{"formula": "LaPd11Ag24", "sg": "Cm", "xc": "DFT (r2SCAN)", "modulus of rigidity (G) [GPa]": 33, "Young's modulus of elasticity [GPa]": 90}
{"formula": "Al₂GaV", "sg": "I4/mmm", "xc": "r2SCAN+rVV10", "modulus of rigidity (G) [GPa]": 108, "Young's modulus of elasticity [GPa]": 255}